{"compound": "single Cu adatom on a 2-ML pseudomorphic Co film on Cu(100)", "method": "RPBE", "remark": "the same calculation in r2SCAN+rVV10 missed its lab check on metal adatoms; the added element's arrangement is assumed", "E_ad, free-atom reference (negative for exothermic adsorption) [eV]": -2.693}
{"compound": "single Rh adatom on Rh(111) with 1/4 ML of adsorbed I", "method": "r²SCAN+rVV10", "remark": "this method missed its lab check on metal adatoms; the slab's magnetism may be an artefact; the added element's arrangement is assumed", "E_ad, free-atom reference (negative for exothermic adsorption) [eV]": -4.517}